monoclinic GaAl7N8 [No. 8], Pt_{i} defect, chemically ordered alloy; r²SCAN (remark: the spin is unsure; a lower state may be missing); no. of unpaired electrons for defect charge -2 0.0; local magnetic moment on the Pt atom in charge state +3, within its PAW sphere 0.39 Bohr magnetons; local magnetic moment on the Pt atom in charge state +1, within its PAW sphere 0.46 Bohr magnetons; local magnetic moment on the Pt atom in charge state -1, within its PAW sphere 0.01 Bohr magnetons
non-crystalline InGaZnO4, Ga atom (neighbours O at 1.88, 1.88, 1.92 and 2.03 Å; H at 1.69 Å; nearest metal Ga at 3.01 Å; 1.69 Å from the defect) at an O vacancy holding one H (charge -1; as H on metal; the missing O was bonded to 1 In, 1 Ga and 1 Zn; nearest metals Ga at 1.7 Å, Zn at 1.7 Å, In at 2.4 Å, Ga at 2.6 Å and In at 2.9 Å); HSE06 on r²SCAN geometries (remark: such values missed their lab check; a learned potential made the glass; it may ionize in a larger cell; metals trap two of the electrons, and in HSE06 such forms are almost never as stable as charge +1); gallium-71 quadrupolar coupling C_Q -11.1 MHz; electric field gradient asymmetry parameter 0.85
an extra Ta atom in amorphous Ti35Al15N50, relaxed from the largest voids, mean over sites; r²SCAN (remark: this method missed its lab check; a learned potential made the glass; single hops understate the barrier to diffusion); lowest barrier for a single hop 2.20 eV; saddle-point energy of the lowest-barrier hop relative to bulk Ta 2.60 eV
monoclinic ZrO2 [No. 14], (La_{Zr}–Ta_{Zr}) defect complex, charge +1, spin 1/2, about C1 symmetry, nucleus: La with 7 O at 2.24 to 2.46 Å, part of the defect, 4.42 Å from the atom with the most spin; HSE (remark: a lower, rearranged state exists); N↑ − N↓ in the atom's Voronoi cell 0.017 electrons; l = 0 projected spin population in the atom's PAW sphere 0.002 electrons; spin-up minus spin-down p occupation in the atom's PAW sphere 0.011 electrons; d-orbital spin population in the atom's PAW sphere 0.003 electrons; f-orbital spin population in the atom's PAW sphere 0.002 electrons
amorphous In-Ga oxide (In:Ga = 1:5), Ga atom (bonded to 6 O; to 5 O without the defect; 3.93 Å from the defect) at an O vacancy holding one H (charge +1; as H on metal; the missing O was bonded to 4 Ga; nearest metals Ga at 1.9 Å, Ga at 2.2 Å, Ga at 2.3 Å, Ga at 2.5 Å and Ga at 3.3 Å); HSE06 on r²SCAN geometries (remark: such values missed their lab check; a learned potential made the glass); gallium-71 quadrupolar coupling C_Q 19.1 MHz
Rh(acac)3* -> Rh(CH3C(O)CHC(CH2)O)(acac)2* + H* on Rh(211), CH3 precoverage 0.6 per nm², 1.78 nm² cell, acac: acetylacetonate; RPBE//rev-vdW-DF2 (remark: any barrier to entering the layer is left out); transition-state energy referenced to the vapor-phase reactant 1.38 eV
solid Zr2(C6H15NSi)2(NMe2)4 (C6H15NSi has SMILES CC[Si]([N-2])(CC)CC), hypothetical P21/c molecular crystal with 2 formula units in the primitive cell, packing taken from the Ti analog; r²SCAN-D4//rev-vdW-DF2 (remark: the same calculation in rev-vdW-DF2 missed its lab check on differences between like compounds; melting and decomposition are ignored; this method overstates metal-organics' vapor pressures, on average over tenfold); log10 vapour pressure (Pa) at 25 °C -3.5; log10 vapour pressure (Pa) at 150 °C 2.9; log10 vapour pressure (Pa) at 200 °C 4.5; log10 vapour pressure (Pa) at 250 °C 5.8; temperature for a sublimation pressure of 1 Torr 402 K
Pb single atom + V_S(top) + V_S(bottom), nearest pair, in free-standing 1T-TiS2 monolayer; HSE06+rVV10 on r²SCAN+rVV10 geometries (remark: not checked against measurements; the empty opening is metastable); energy barrier for passing through the monolayer from the landing site 1.56 eV